Calculated properties

PET-MAD-S 1.6 (machine-learned potential) predicts that V$_\text{Ti}^{0}$ in Al$_6$TiW (Cmmm, #65) (32-atom cell, chemical potentials of the pure elements) has an energy of formation of 2.4 eV.

DFT (PBEsol) gives V$_\text{P}^{0}$ in WZ InP (36-atom supercell, P-rich conditions) an energy of formation of 2.4 eV.

optB88-vdW predicts that H$_\text{i}^{0}$ in diamond-cubic Ge (32-atom cell, chemical potentials of the pure elements) (remark: doubtful: it includes the strain energy of another functional's geometry) has an energy of formation of 1.8 eV.

MACE-MPA-0 (machine-learned potential) gives V$_\text{Al}^{0}$ in B20 AlPt (32-atom supercell, Pt-rich conditions) an energy of formation of 0.1 eV.

MACE-MPA-0 (machine-learned potential) gives V$_\text{N}^{0}$ (site 3 of 3) in CHfN$_3$Ti$_3$ (R3m, #160) (32-atom cell, chemical potentials of the pure elements) an energy of formation of 2.8 eV.

PET-OMat-S (machine-learned potential) gives Zn$_\text{Cd}^{0}$ in ordered Cd$_{0.5}$Zn$_{0.5}$Se (P$\bar{4}$m2, #115) (32-atom cell, chemical potentials of the pure elements) an energy of formation of -0.1 eV.

DFT (PBE) gives a neutral Te-on-Bi antisite in a sheet of GeBi2Te4 (28-atom cell, from the pure elements) an energy of formation of 1.3 eV.

MACE-MPA-0 (machine-learned potential) predicts that Bi$_\text{Lu}^{0}$ in Bi$_2$ClLuO$_4$ (P4/mmm, #123) (32-atom cell, chemical potentials of the pure elements) has an energy of formation of 6.5 eV.

DFT-LDA predicts that V$_\text{O}^{0}$ (4-fold site) in ordered Sn$_{0.5}$Si$_{0.5}$O$_2$ (Cmmm, #65) (24-atom cell, chemical potentials of the pure elements) (remark: doubtful: it includes the strain energy of another functional's geometry) has an energy of formation of 4.2 eV.

PET-OMat-S+D3(BJ) (machine-learned potential) predicts that Ga$_\text{P}^{0}$ (site 3 of 4) in ordered In$_{0.25}$Ga$_{0.75}$P (R3m, #160) (32-atom cell, chemical potentials of the pure elements) has an energy of formation of 2.4 eV.

r²SCAN+D3(BJ)-ATM gives a neutral Ba interstitial in Ba2IrO4 (I4/mmm) (35-atom cell, from the pure elements) an energy of formation of 1.9 eV.

DFT (PBEsol) predicts that H$_\text{i}^{0}$ in AlIn$_2$N$_3$ (Imm2, #44) (30-atom cell, chemical potentials of the pure elements) has an energy of formation of 1.1 eV.

DFT (PBE) predicts that In$_\text{Al}^{0}$ (site 3 of 3) in Al$_3$As$_2$Ga$_2$InP$_4$ (P1, #1) (36-atom cell, chemical potentials of the pure elements) (remark: doubtful: it includes the strain energy of another functional's geometry) has an energy of formation of 1.0 eV.

DFT (PBE) gives V$_\text{Mg}^{0}$ in MgSc (R$\bar{3}$m, #166) (32-atom supercell, Sc-rich conditions) (remark: doubtful: it includes the strain energy of another functional's geometry) an energy of formation of 1.7 eV.

DFT (PBE) gives a neutral O vacancy (site 4 of 4) in Mg4Zn3O7 (C2/m) (56-atom cell, from the pure elements) an energy of formation of 4.9 eV.

PET-OMat-S (machine-learned potential) gives V$_\text{Sc}^{0}$ in AuGeSc (P6$_3$mc, #186) (36-atom cell, chemical potentials of the pure elements) an energy of formation of 2.3 eV.